Computed values

| Crystal | Space group | Method | Result |
|---|---|---|---|
| Na3Mn2SbO6 | C2/m | r2SCAN | D_calc 4.70 g/cm³; E_hull (compound itself excluded from the hull) 46 meV/atom; cohesive energy of the solid 4.32 eV atom⁻¹ |
| TiTeI | P-3m1 | rev-vdW-DF2 | D_calc 5.80 g/cm³; E_hull (compound itself excluded from the hull) 73 meV/atom; total density of states (TDOS) at EF 0.64 per eV per atom |
| RbAlS2 | C2 | r2SCAN+rVV10 | D_calc 2.90 g/cm³; cohesive energy of the solid 4.14 eV atom⁻¹ |
| YbCrTeO6 | P21212 | r2SCAN+U | volume 12 Å3/atom |